Compound  Symmetry  Method  Remark  Formation energy [eV/atom]  measured
trigonal Al6PAs2Sb3  P3m1, no. 156  GGA-PBEsol  -  -0.2  -
orthorhombic ordered CsSnBrCl1.5I0.5  Amm2, no. 38  SevenNet-l3i5 (machine-learned potential)  -  -1.4  -
orthorhombic BaCaCuAg  Amm2, no. 38  vdW-DF2  doubtful: it includes the strain energy of another functional's geometry  -0.3  -
trigonal Sc2Hf3N4  P-3m1, no. 164  r2SCAN meta-GGA  -  -1.9  -
triclinic MgBeCu2F8  P-1, no. 2  BEEF-vdW  -  -2.5  -
orthorhombic NaPtPS2O2  Ima2, no. 46  WC  -  -1.1  -
rhombohedral LaGe2  R-3m, no. 166  SCAN  -  -0.6  -
monoclinic ordered HgSn0.5Ge0.5AsP  C2, no. 5  HSE06 hybrid DFT  -  0.0  -
tetragonal SrCuGaN  P4/nmm, no. 129  DFT-LDA  doubtful: it includes the strain energy of another functional's geometry  -0.5  -
monoclinic Na2YBiTe4  P2/m, no. 10  r2SCAN meta-GGA  -  -1.1  -
tetragonal Ti5WSb2  P-4m2, no. 115  r2SCAN meta-GGA  -  -0.3  -
orthorhombic Pb3GeS4  Amm2, no. 38  GGA-PBEsol  -  -0.5  -
tetragonal LaAuO  P4/nmm, no. 129  GGA-PBEsol  -  -2.2  -
tetragonal Hf3NbCN3  I4mm, no. 107  TPSS  doubtful: it includes the strain energy of another functional's geometry  -1.5  -
Ir2InGe  P4/mmm  MS-PBEl  -  -0.1  -
tetragonal Sn4Se5  I4/m, no. 87  r2SCAN meta-GGA  -  -0.4  -
rhombohedral CsScSe2  R-3m, no. 166  DFT-LDA  doubtful: it includes the strain energy of another functional's geometry  -1.6  -
tetragonal InAsO4  I-4, no. 82  revTPSS  doubtful: it includes the strain energy of another functional's geometry  -1.3  InAsO4 (phase not stated): formation enthalpy = -233.8 kcal/mol (298 K)
cubic ScNi4Sb  F-43m, no. 216  GGA-PBEsol  -  -0.4  -
tetragonal K2SrSiO4  I-42m, no. 121  HSE06 hybrid DFT  -  -2.4  -
monoclinic ordered Al0.25In0.75Se2  Cm, no. 8  DFT-LDA  doubtful: it includes the strain energy of another functional's geometry  -0.4  -
monoclinic ordered Sn0.2Si0.8  C2/m, no. 12  r2SCAN meta-GGA  -  0.1  -
cubic Ca6Pb2NF  Fm-3m, no. 225  HSE06 hybrid DFT  -  -1.3  -
tetragonal Na2CdSnS4  I-4, no. 82  WC  doubtful: it includes the strain energy of another functional's geometry  -0.8  -